crystal  space group  case  theory  remark  result
delafossite ScCuO2  R-3m  (11-20) surface, 6.4 Å film  rigid-ion Morse (force field)  -  E_surf 1.13 J/m^2
Sn2GeTe4  P-1  bismuth incorporated on the tin sublattice, 1 in every 10 substituted  LDA  -  DOS near E_F (about ±0.4 eV) 0.402 states/eV per atom
MgLa2Y  C2/m  (100) facet, film 5.2 angstroms in thickness  MACE-MPA-0 (machine-learned potential)  -  E_surf 0.68 J/m^2
ordered Mg0.5Cd0.5S0.75Se0.25  Cm  (010) facet, film 4.1 angstroms in thickness  GGA-PBEsol  -  E_surf 0.41 J/m^2
Mn5Si3-type Y5Si3  -  manganese incorporated on the silicon sublattice, 1 in every 12 substituted  HSE  -  DOS near E_F (about ±0.4 eV) 0.474 states/eV per atom; spin polarisation near the Fermi level -7.34 %; total magnetic moment per cell 1.704 μ_B; maximum local spin moment 4.225 μ_B
Sb2AsS2  C2/m  iron incorporated on the antimony sublattice (3-fold site), 1 in every 12 substituted  r²SCAN+rVV10  -  ΔE_sub 1.68 eV
rhombohedral NdOF  R-3m  (0001) surface, 6.5 Å film  r²SCAN+SOC  -  maximum local spin moment 2.677 μ_B; largest orbital moment magnitude on any atom 0.520 μ_B
Pt8Pd  -  slab cut parallel to the (110) plane, ~12 Å slab cut parallel to the {100} planes of the cubic parent structure  HSE12s  -  E_vac − E_F 5.83 eV
BaCo2N2  -  slab cut parallel to the (101) plane, slab thickness of about 8 Å, indexed in the ordered cell, Co atoms nearest the surface replaced with Cu  BEEF-vdW  -  E_vac − E_F 3.27 eV
Sr2MgPt2Sn3  Cm  (010) facet, film 6.6 angstroms in thickness  r²SCAN  -  E_vac − E_F 3.63 eV
YNiCuZn  R3m  (11-20) surface, 6.2 Å film  HSE  doubtful: it includes the strain energy of another functional's geometry  E_surf 1.31 J/m^2
FrAg2CuTeS  Cm  -  GGA-PBEsol  -  harmonic mean of the directional hole effective masses 0.542 m_0; alloy formation enthalpy from the C2/m parent compounds FrAg2CuTe2 and FrAg2CuS2 4.365 meV atom⁻¹
RaAgPoF  P4/nmm  (101) facet, film 8.4 angstroms in thickness  HSE  -  calculated E_g 0.97 eV
ordered Cd0.6Hg0.4S0.4Te0.6  Cm  -  Stillinger-Weber (force field)  without LO-TO splitting  highest phonon wavenumber at q = 0 (without LO–TO splitting) 344 cm^-1
NbTi2Si3C6  P3m1  -  AM05  -  DOS near E_F (about ±0.4 eV) 0.252 states/eV per atom
Ca3Ni2Ga4  C2/m  -  PET-OMat-S (machine-learned potential)  -  cell volume per atom 20.7 Å³ per atom
MoRu7  P-6m2  (11-20) facet, film 6.8 angstroms in thickness  HSE  -  E_vac − E_F 4.43 eV
Rh4CoAl5  P4/mmm  Ru substituting for Co, 1 in 4  GGA-PBEsol  doubtful  total magnetic moment per cell 0.195 μ_B; maximum local spin moment 0.140 μ_B
Sr3TiFe2O9  P-3m1  Ru substituting for Fe, 1 in 6  r²SCAN-L  doubtful: it includes the strain energy of another functional's geometry  ΔE_sub 1.12 eV
Zr6C3N2  C2/m  neutral nitrogen-site vacancy, periodic cell with 33 atoms  GGA-PBEsol  -  DOS near E_F (about ±0.4 eV) 0.309 states/eV per atom
Pd5AgAu2  Cmmm  -  PET-MAD-S 1.6 (machine-learned potential)  -  Voigt–Reuss–Hill shear modulus 39.77 GPa; VRH-averaged elastic modulus E 109.3 GPa; max. Γ phonon freq. (computed cell) 193.1 cm^-1; alloy formation enthalpy from the Cmmm parent compounds Pd5Ag3 and Pd5Au3 -10.45 meV atom⁻¹; ν (Hill average) 0.375; longitudinal sound velocity v_l (polycrystalline) 3.834 km s⁻¹
Mn3Ge2  R-3m  (10-11) facet, film 16.8 angstroms in thickness  GGA-PBEsol  doubtful  E_vac − E_F 4.67 eV
MgRuO4  P2/c  (001) facet, film 10.1 angstroms in thickness  HSE03  doubtful  calculated E_g 0.33 eV
AuAg4Al  Cmmm  neutral silver-site vacancy (site 1 of 2), periodic cell with 36 atoms  GGA-PBEsol  -  DOS near E_F (about ±0.4 eV) 0.301 states/eV per atom
PdGaO2  R-3m  (11-20) facet, film 13.2 angstroms in thickness  GGA-PBEsol  -  E_vac − E_F 4.69 eV
Hf4ZrSSe9  P3m1  neutral Hf vacancy (site 1 of 4), 45-atom cell  LDA  -  maximum local spin moment 0.005 μ_B
ordered In0.5Ga0.5AlSe3  Cm  -  PBEsol+D3(BJ)  doubtful: it includes the strain energy of another functional's geometry  formation energy -0.59 eV atom⁻¹
BaMgAu  P31m  -  GGA-PBEsol  -  DOS near E_F (about ±0.4 eV) 0.662 states/eV per atom
Cs2IrOCl5  Cmcm  (001) facet, film 17.3 angstroms in thickness  GGA-PBEsol  -  maximum local spin moment 0.784 μ_B
MgCd2Zn4S7  Cm  neutral zinc on the cadmium site (site 2 of 2), periodic cell with 28 atoms  r²SCAN  -  average outward displacement of the defect's nearest neighbors -0.164 Å; largest atomic shift in the host crystal 0.193 Å
Mn3Co  Pm-3m  Ru substituting for Co, 1 in 8  MS0  doubtful: it includes the strain energy of another functional's geometry  ΔE_sub 0.47 eV
Ir4Co  I4/m  -  r²SCAN  -  DOS near E_F (about ±0.4 eV) 0.911 states/eV per atom; spin polarisation near the Fermi level -11.76 %; maximum local spin moment 1.982 μ_B